Computed values

Sr2YPO6 (space group Fm-3m) / HSE06 / calculated band gap 6.3 eV
NaTl2AlF6 (space group Fm-3m, cubic) / G0W0 with spin-orbit coupling / calculated band gap 7.2 eV
Ni5SnAsP3 (space group Cmc2_1, orthorhombic), nonmagnetic calculation / r²SCAN / calculated band gap 0.0 eV
AuI2 (space group C2/c, monoclinic) / HSE06 / calculated band gap 1.0 eV
SnSiTe3 (space group P-31m, trigonal) / HSE06 / calculated band gap 0.0 eV
LiMgSbO4 (space group C2/m, monoclinic) / r²SCAN / calculated band gap 3.0 eV
calcium carbonate (space group P-62c, hexagonal) / HSE06 / calculated band gap 6.3 eV
MgGeAsP (space group I2_12_12_1, orthorhombic) / r²SCAN / calculated band gap 1.6 eV
PaFe4P12 (space group Im-3, cubic) / r²SCAN / calculated band gap 0.1 eV
Rb3(OH)3·2H2O (space group Cm, monoclinic) / HSE06 / calculated band gap 4.9 eV
CsTl4Cl5 (space group I4/m, tetragonal) / PBE / calculated band gap 3.2 eV
TbCr2Si2 (space group I4/mmm, tetragonal), nonmagnetic calculation / PBE (remark: 4f levels left out) / calculated band gap 0.0 eV
LaThTaO6 (space group Cmc21) / HSE06 / calculated band gap 4.9 eV
KCrO(SO4) (space group C2/c, monoclinic) / r²SCAN+U / calculated band gap 0.7 eV
CdSnSeBr2 (space group Pnma) / HSE06 / calculated band gap 2.5 eV
K3LuBr6 (space group R-3c, rhombohedral) / DD-r²SCANH with spin-orbit coupling / calculated band gap 7.5 eV
Mg3B2N4 (space group Ibam, orthorhombic) / HSE06 / calculated band gap 3.8 eV
paraelectric hexagonal YMnO3 (space group P63/mmc) / r²SCAN / calculated band gap 0.8 eV [measured: YMnO3 (hexagonal, P63cm): optical gap 1.28 eV (single crystal, 298 K, absorption edge)]
BaSeO4 (space group Pnma) / HSE06 / calculated band gap 6.3 eV
alpha-sodium aluminum dioxide (space group R-3m, rhombohedral) / HSE06 / calculated band gap 6.9 eV
Li5MnN4 (space group Pmmn, orthorhombic) / HSE06 / calculated band gap 2.0 eV
BaSiOS2 (space group P2_1, monoclinic) / HSE06 / calculated band gap 4.5 eV
beta-sodium tetrahydridoborate (space group P4_2/nmc, tetragonal) / r²SCAN+rVV10 / calculated band gap 6.7 eV
Pb4SbF11 (space group I4, tetragonal) / r²SCAN / calculated band gap 4.9 eV
SbAsO3 (space group P2_1/c, monoclinic) / HSE06 / calculated band gap 4.5 eV
ammonium fluoride-I / HSE06 / calculated band gap 7.8 eV
TlAg2PS4 (space group I-42m, tetragonal) / HSE06 / calculated band gap 2.5 eV
Cs2KI3 (space group C2/m, monoclinic) / HSEsol / calculated band gap 4.8 eV
4H-germanium (space group P6_3/mmc, hexagonal) / HSE06 / calculated band gap 0.6 eV
SrAuF (space group P4/nmm, tetragonal) / HSEsol / calculated band gap 0.6 eV
NaNb2O4 (space group Pmm2, orthorhombic) / HSE06 / calculated band gap 0.0 eV
NaAlPoTe (space group I2_12_12_1, orthorhombic) / HSEsol / calculated band gap 2.4 eV